First-principles data

crystal & space group & system & functional & remark & result \\
\hline
P21/c ZrO$_{2}$ with 6.25% of the cations replaced by Sr, charge-balanced by O vacancies at 3.12% site concentration & - & fully relaxed, single Zr$_{30}$Sr$_{2}$O$_{62}$ SQS & HSE06 on r2SCAN+rVV10 geometries & not checked against measurements & E$_{HOMO}$ − E$_{HOMO}$(polar Pca2_1 phase), anion-aligned 0.00 eV; conduction-band-minimum shift from the polar Pca21 phase's value, anion-aligned -0.15 eV \\
Mo atom inserted into amorphous Si$_{2}$N$_{2}$O & - & q = 0, average of the lowest-energy sites of the cells & HSE06 on r2SCAN geometries & not checked against measurements; a learned potential made the glass; the guest binds to a flaw of the glass in some cells; the glass settled further in some cells & solution energy referenced to the isolated Mo atom -2.69 eV \\
wurtzite AlN with Ca on 8.33% of the cation sites and Ti on 8.33% of the cation sites & - & stress-free, one quasi-random Al40Ca4Ti4N48 cell & DFT-PBEsol & the same calculation in r2SCAN+rVV10 missed its lab check & high-frequency relative permittivity ε$_{∞}$ perpendicular to c 5.14; ε∞ (E ∥ c) 5.48 \\
gaseous GaMe2(O2CH) & - & name: (formato)dimethylgallium & ωB97X-D3(BJ) & - & Ga Hirshfeld charge 0.54 e; Hirshfeld charge per methyl ligand -0.14 e; Hirshfeld charge on the formato ligand -0.26 e \\
free-standing wurtzite (P6_3mc) AlN(10$\bar{1}$0) slab with 6 cation layers & - & no adsorbates & r2SCAN+rVV10 & not checked against measurements & longitudinal surface stress along the 3.10 Å edge of the surface cell (negative if compressive) -2.74 N/m; surface stress τ transverse to the 3.10 Å unit-cell edge (τ > 0 tensile) -1.04 N/m; surface shear stress magnitude along the 3.10 Å cell vector 0.00 N/m \\
hexagonal BN & - & F$_{i}$ center, growth conditions chosen to minimise the dopant's formation energy, F chemical potential -3.43 eV referenced to the element & r2SCAN+rVV10 with HSE06 band edges + a polaron self-interaction correction & a lower state may be missing; not checked against measurements & formation energy in the 0 charge state with the Fermi level at the valence band maximum 3.14 eV \\
GaN & P6$_{3}$mc, hexagonal & WZ, [0001] tension, other σ$_{ij}$ = 0 & RPBE & - & true tensile stress σ at ε = 13.8% 25.7 GPa; true tensile stress σ at ε = 15% 23.8 GPa \\
amorphous InGaZnO_x (In/Ga/Zn molar ratio 1/2/1) & - & O atom (of a hydroxyl; neighbours Ga at 1.87 Å (which has 4 O), In at 2.21 Å (6 O), Zn at 2.30 Å (5 O); H at 0.977 Å; 0.98 Å from the defect) at interstitial H (charge +1; as a hydroxyl; nearest metals Ga at 2.4 Å, Zn at 2.7 Å, In at 2.7 Å, Ga at 2.8 Å and In at 3.0 Å), spectrum broadened by 1 eV, photon energies calibrated using the experimental ZnO peak & r2SCAN with half a core hole & not checked against measurements; a learned potential made the glass & O K-edge σ$_{abs}$ at peak 1 of 2 1.46 Mb; O K-edge XAS peak cross-section (peak 2 of 2) 1.02 Mb \\
wurtzite CoO(0001) with 5.7 bridging OH per nm² (a model of native cobalt oxide) & - & reaction O-H* + MoO2Cl2 → O-MoO2Cl* + HCl, 1.40 nm² periodic slab model & r2SCAN+rVV10 & this method missed its lab check on barriers; a lower path may exist; a structure isn't fully relaxed; includes a rearrangement of the surface; other bonds change too & ΔE‡ (from the adsorbed state) 1.45 eV \\
tetragonal HfO$_{2}$ (P42/nmc) with cation sites 6.25% occupied by Sc and O sites 1.56% vacant for compensation and 1.56% vacant uncompensated & - & fully relaxed, single Hf$_{30}$Sc$_{2}$O$_{62}$ SQS & DFT (LDA) & not checked against measurements; the tetragonal cell is distorted, and is tetragonal only on average & smallest of the three pseudocubic lattice parameters 5.003 Å; intermediate pseudocubic lattice parameter 5.033 Å; maximum pseudocubic lattice parameter 5.084 Å \\
O-covered Pt(111) at a coverage of 22.5 O atoms/nm², starting from the clean surface & - & removal of one surface atom as PtO2(g), in-plane supercell area: 0.80 nm2 & RPBE//r2SCAN+rVV10 & not checked against measurements; a rebuilt layer, which a real surface needn't reach; an upper bound & energy required for removal at the least strongly held site found, any ligands being taken from the surface 3.39 eV \\
gaseous IrHCl2⁻ & - & doublet, anion of: dichlorohydridoiridium & ωB97X-D3(BJ) & - & E$_{ZPE}$ 0.237 eV \\
H_i point defect near the interface of a-Al$_{2}$O$_{3}$ on a-In$_{3}$GaZn$_{2}$O$_{8}$ & - & site in a-In$_{3}$GaZn$_{2}$O$_{8}$ at 0.5 Å from interface no. 1, bound to 1 O in the +1 state and to 1 Ga plus 1 Zn in the -1 state & TASK & one site in one model; shallow levels aren't counted & charge state stable throughout the band gap of amorphous In$_{3}$GaZn$_{2}$O$_{8}$ 1 e \\
the gas-phase reaction AsH2(OMe) → AsH + MeOH & - & - & PBE0-D3(BJ) & not checked against measurements & enthalpy change of the reaction at 298 K 133.0 kJ/mol; reaction entropy change at 298 K, 1 bar 150 J/(mol K) \\
melt-quenched amorphous InGaZnO$_{4}$ (quench rate 270 K/ps) & - & O atom (bonded to 2 In, 1 Ga and 1 Zn; 3.57 Å from the defect) at an O vacancy (charge +2; the missing O was bonded to 2 In and 1 Zn; nearest metals Zn at 2.0 Å, In at 2.5 Å, In at 2.6 Å, Zn at 2.8 Å and Zn at 3.0 Å) & HSE06 on r2SCAN geometries & such values missed their lab check; a learned potential made the glass; includes a lasting rearrangement of the glass & nuclear quadrupole coupling constant C_Q of ¹⁷O 3.28 MHz \\
gas-phase reaction GaH2(nPr) → GaH + C3H8 & - & - & CCSD(T)//PBE0-D3(BJ) & not checked against measurements & ΔH^‡(298 K), single step 219.6 kJ/mol \\
gaseous B(NMe2) & - & name: (dimethylamido)boron & binary-encounter-Bethe (BEB) theory on Hartree-Fock orbitals with an ωB97M-V threshold & not checked against measurements & electron-impact total ionization cross section (TICS) at 10 eV 0.326 Å²; electron-impact total ionization cross section (TICS) at 12 eV 0.854 Å²; electron-impact total ionization cross section (TICS) at 15 eV 1.68 Å²; electron-impact total ionization cross section (TICS) at 20 eV 3.51 Å²; electron-impact total ionization cross section (TICS) at 30 eV 6.43 Å²; electron-impact total ionization cross section (TICS) at 50 eV 8.87 Å² \\
the reaction PtF6(g) + 5/6 Si3H8(g) → PtSi(s) + 3/2 SiF4(g) + 10/3 H2(g) & - & - & optB88-vdW//rev-vdW-DF2 & this method missed its lab check, putting depositions too far uphill & reaction energy (electronic) -17.82 eV; Gibbs free energy change at 200 °C for gaseous reactants and products each at 1 bar -19.26 eV; Gibbs free energy change at 300 °C for gaseous reactants and products each at 1 bar -19.53 eV; Gibbs free energy change at 400 °C for gaseous reactants and products each at 1 bar -19.81 eV \\
pristine (110) facet of W & - & ordered monolayer of the phosphonic acid C8H19O3P (R-PO(OH)2 → RPO3H* + ½ H2, R = octyl), surface density 3.54 molecules per nm², 1 in each cell & rev-vdW-DF2 & this kind of calculation missed its lab check & ML thickness (top atom of uncoated substrate to top atom of film, leaving out H) 9.7 Å \\
gaseous MoCl5(NCO)⁺ & - & doublet, rearranged, cation of: pentachloro(isocyanato)molybdenum & ωB97X-D3(BJ) & - & shortest d(Mo–Cl) 2.181 Å; Mo–N distance 1.847 Å \\
gas-phase reaction Ru(C6H6)(chd) → Ru(C6H6) + chd & - & chd: 1,3-cyclohexadiene & PBE0-D3(BJ) & not checked against measurements & molar reaction enthalpy at 298 K 341.3 kJ/mol; ΔS at 298 K and 1 bar 197 J/(mol K) \\
dangling bond on a silicon atom with two Si and one O nearest neighbors, in the vicinity of the Al$_{2}$O$_{3}$/Si(001) interface & - & 0.6 Å into the Si from interface 2, the lower (001) face of Si against Al2O3, total charge 0, reaction: Si-H → bare Si + H in a nearby bond & r2SCAN + transition-state theory with a kT/h prefactor & one path at one site in one model; the same calculation in HSE06 missed its lab check & log10 of the zero-point-energy-corrected forward reaction frequency in Hz (s⁻¹) at 125 °C -19.7; log10 of the zero-point-energy-corrected forward reaction frequency in Hz (s⁻¹) at 400 °C -6.1; log10 of the ZPE-corrected reverse rate constant in s⁻¹ at 125 °C 5.9; log10 of the ZPE-corrected reverse rate constant in s⁻¹ at 400 °C 9.0 \\
HfZrO4 & P-1 & Ta on Hf's site, an ordered alloy & DFT-HSE06 & this method missed its lab check on levels & 300 K emission peak width (FWHM) for capture of a VBM hole by the 0 charge state 0.65 eV \\
SiH$_{2}$F$_{2}$* → SiHF$_{2}$* + H* on the Mo/Si-terminated (110) surface of tetragonal MoSi$_{2}$ & - & - & rev-vdW-DF2 & it probably has a faster way to split & TS Si···H distance (bond cleavage) 2.49 Å; absolute value of the transition-state imaginary frequency, frozen slab 72 cm^-1; net atomic Bader charges summed over the adsorbate in the transition state -0.60 e; zero-point energy correction to the forward activation energy -0.03 eV \\